First-principles data

We ran r2SCAN with a full core hole on an O atom (neighbours Zn at 1.89 Å (which has 4 O), Zn at 1.94 Å (4 O), Ga at 2.01 Å (5 O), In at 2.34 Å (6 O)) in glassy InGaZnO<sub>4</sub> (quenched structure 2, no defects, broadening of 1 eV, energy axis shifted so the ZnO peak matches experiment) (remark: such values missed their lab check; a learned potential made the glass) and found that its onset of the O K-edge absorption (where the cross-section reaches 0.25 Mb) is 532.43 eV, its centroid of the O K-edge absorption (over 528 to 548 eV) is 538.81 eV, its peak energy of the O K-edge absorption (1st of 3 peaks) is 534.0 eV, its peak energy of the O K-edge absorption (2nd of 3 peaks) is 538.0 eV and its peak energy of the O K-edge absorption (3rd of 3 peaks) is 544.0 eV.